Calculated properties

| compound | space group | method | energy of mixing from CoPS and CoAsS in the Pmn21 structure [meV/atom] |
|---|---|---|---|
| Co2AsPS2 | Pm, #6 | PBEsol | 10.91 |
| Co4AsP3S4 | Cm, #8 | PBEsol | 7.446 |